Q: What does PBEsol give for substitutional Ni on the Ru site (Ni_Ru) in RuY₃Mg₇ (No. 194) (1 in 4)?
A: The average DOS within approximately ±0.4 eV of the Fermi level is 0.688 states/eV per atom.

Task: estimate the r²SCAN+SOC result for Pb substituting for Mo (site 1 of 4) in TaMo3 (P4/mmm) (1 in 24).
Answer: average DOS within approximately ±0.4 eV of the Fermi level 0.526 states/eV per atom

Task: estimate the HSE06 result for a neutral missing Pd atom (V_Pd) in SnPd₂Ca (No. 59) (32-atom cell).
Answer: average DOS within approximately ±0.4 eV of the Fermi level 0.346 states/eV per atom

Task: estimate the HSE06 result for a neutral missing Hf atom (V_Hf) in SnPdRhHf (No. 216) (32-atom cell).
Answer: average DOS within approximately ±0.4 eV of the Fermi level 0.459 states/eV per atom

Task: estimate the HSE06 result for a neutral Ag-on-Ga antisite defect (Ag_Ga) in GaAgPt₂ (No. 123) (32-atom cell).
Answer: average DOS within approximately ±0.4 eV of the Fermi level 0.208 states/eV per atom

Task: estimate the N12 result for Ag substituting for W in WPt2 (Immm) (1 in 9).
Answer: average DOS within approximately ±0.4 eV of the Fermi level 0.596 states/eV per atom

Task: estimate the AM05 result for AlB₃N₃As (No. 6).
Answer: average DOS within approximately ±0.4 eV of the Fermi level 0.156 states/eV per atom

Task: estimate the HSEsol result for CoFe₃Mn (No. 8).
Answer: average DOS within approximately ±0.4 eV of the Fermi level 0.417 states/eV per atom, spin polarisation of the electronic states near the Fermi level -51.05 % and largest local magnetic moment (spin contribution) 3.361 μ_B

Q: What does r2SCAN give for Sc₆TeSSe (No. 8)?
A: The average DOS within approximately ±0.4 eV of the Fermi level is 0.808 states/eV per atom and the formation energy referenced to the C2/m phases of Sc₆Te₂Se and Sc₆S₂Se is 9.992 meV atom⁻¹.

Task: estimate the LDA result for Sn substituting for Al (site 1 of 3) in AgAl5 (P4/mmm) (1 in 20) (remark: doubtful).
Answer: average DOS within approximately ±0.4 eV of the Fermi level 0.349 states/eV per atom

Task: estimate the PBEsol result for substitutional As on the Sn site (As_Sn) in SnZnY (No. 194) (1 in 12).
Answer: average DOS within approximately ±0.4 eV of the Fermi level 0.242 states/eV per atom

Task: estimate the HSE06 result for FeCoNi8 (P4/m).
Answer: average DOS within approximately ±0.4 eV of the Fermi level 0.356 states/eV per atom, spin polarisation of the electronic states near the Fermi level -43.20 % and largest local magnetic moment (spin contribution) 3.504 μ_B

Q: What does r²SCAN+rVV10 give for a neutral missing Sc atom (V_Sc) (9-fold site) in Co₂Sc₅As (No. 69) (32-atom cell)?
A: The average DOS within approximately ±0.4 eV of the Fermi level is 0.853 states/eV per atom.

Task: estimate the HSE06 result for CuFe₂Zr₂ (No. 15).
Answer: average DOS within approximately ±0.4 eV of the Fermi level 0.540 states/eV per atom

Task: estimate the r2SCAN result for NbCoP (Pnma).
Answer: average DOS within approximately ±0.4 eV of the Fermi level 0.686 states/eV per atom

Q: What does rev-vdW-DF2 give for Al substituting for Ga in Mg2Ir5GaB2 (P4/mbm) (1 in 4) (remark: doubtful)?
A: The average DOS within approximately ±0.4 eV of the Fermi level is 0.303 states/eV per atom.

Q: What does LDA give for USeTe (No. 62)?
A: The average DOS within approximately ±0.4 eV of the Fermi level is 2.230 states/eV per atom, the spin polarisation of the electronic states near the Fermi level is 91.02 % and the largest local magnetic moment (spin contribution) is 1.896 μ_B.

Task: estimate the PBEsol+D3(BJ) result for Bi substituting for Al in β1-Cu3Al (25% Bi) (remark: doubtful).
Answer: average DOS within approximately ±0.4 eV of the Fermi level 0.298 states/eV per atom

Task: estimate the WC result for In₄Ag₅Au₃ (No. 156).
Answer: average DOS within approximately ±0.4 eV of the Fermi level 0.297 states/eV per atom

Q: What does PBEsol give for neutral interstitial C (Cᵢ) in Cr₄Nb₄CN₃ (No. 38) (24-atom cell)?
A: The average DOS within approximately ±0.4 eV of the Fermi level is 0.413 states/eV per atom.

Q: What does LDA give for a neutral Ni-on-Mo antisite defect (Ni_Mo) (6-fold site) in NiMo₉Si₆ (No. 5) (32-atom cell)?
A: The average DOS within approximately ±0.4 eV of the Fermi level is 0.581 states/eV per atom.

Q: What does r2SCAN give for a neutral Sn interstitial in Ba2Mg4Sn3Sb (P-4m2) (40-atom cell) (remark: doubtful)?
A: The average DOS within approximately ±0.4 eV of the Fermi level is 0.195 states/eV per atom.

Task: estimate the PBEsol result for substitutional In on the Si site (In_Si) in Zr₂Si (No. 140) (1 in 8).
Answer: average DOS within approximately ±0.4 eV of the Fermi level 0.675 states/eV per atom

Task: estimate the N12 result for MgZr6Sn (P-6m2).
Answer: average DOS within approximately ±0.4 eV of the Fermi level 0.963 states/eV per atom

Task: estimate the r2SCAN result for NiPt₃Co₃ (No. 160).
Answer: average DOS within approximately ±0.4 eV of the Fermi level 0.969 states/eV per atom, spin polarisation of the electronic states near the Fermi level -63.72 % and largest local magnetic moment (spin contribution) 2.130 μ_B

Q: What does r2SCAN give for SnLa₆Sb (No. 123)?
A: The average DOS within approximately ±0.4 eV of the Fermi level is 1.159 states/eV per atom.

Task: estimate the optB88-vdW result for Cd substituting for In in Ta3In (Pm-3n) (1 in 8).
Answer: average DOS within approximately ±0.4 eV of the Fermi level 1.242 states/eV per atom

Task: estimate the HSE06 result for substitutional Al on the Sn site (Al_Sn) (site 6 of 7) in Sn₇Ge₂Si₅ (No. 44) (1 in 14).
Answer: average DOS within approximately ±0.4 eV of the Fermi level 0.104 states/eV per atom

Task: estimate the AM05 result for substitutional Te on the P site (Te_P) in HfSc₂P₂ (No. 127) (1 in 16).
Answer: average DOS within approximately ±0.4 eV of the Fermi level 0.704 states/eV per atom

Task: estimate the r2SCAN result for a neutral missing Pd atom (V_Pd) (next to 2 Al, 2 Hf and 8 Pd) in AlPd₆Hf (No. 123) (32-atom cell).
Answer: average DOS within approximately ±0.4 eV of the Fermi level 0.342 states/eV per atom

Q: What does AM05 give for Zn₂AgMg₄Sr (No. 166)?
A: The average DOS within approximately ±0.4 eV of the Fermi level is 0.428 states/eV per atom.

Q: What does r2SCAN give for substitutional Ta on the Zr site (Ta_Zr) (site 1 of 2) in Ti₂WZr₂C₅ (No. 160) (1 in 8)?
A: The average DOS within approximately ±0.4 eV of the Fermi level is 0.249 states/eV per atom.